## Be-doped rock-salt MgO (4 Be replacing Mg in 16 formula units), one quasi-random supercell, (111)-oriented film, -1% epitaxial strain, P1 symmetry
GGA-PBEsol results
remark: not checked against measurements; for one orientation of the dopants
strain energy relative to the unstrained cell: 3.6 meV per formula unit
avg. in-plane stress (tensile +, compressive −): -3.2 GPa

## dissociation of TaHCl4 into TaCl4 and H in the gas phase
CCSD(T)//ωB97X-D3(BJ) results
remark: not checked against measurements
bond dissociation energy (BDE) at 0 K: 2.48 eV